First-principles data

Calculations on CuTe(001) on cubic ZnS(110) with r2SCAN+rVV10 (remark: this method failed a lab check: work of separation) yield a separation work of 0.281 J/m2.
With r2SCAN+rVV10, we obtain for Al3Sc(111) on MgF2(110) (rutile structure) (remark: this method failed a lab check: a work of adhesion's change between two substrates) an ideal work of separation (W$_{sep}$) of 0.520 J/m2, a W$_{adh}$ (upper limit 2 × metal surface energy) of 0.518 J/m2 and an equilibrium wetting angle θ$_{eq}$ of 131 degrees.